Simulation summary

Crystal	Symmetry	Case	Functional	Remark	Computed energy gap [eV]
GeI₃	R3̄	under biaxial strain of +3% in the (101̄0) plane	GW (G0W0@r2SCAN)	-	4.06
CaGeMg	P6̄2m	-	r2SCAN+D3(BJ)	doubtful: the gap is so narrow that the bands may be crossed or inverted	0.09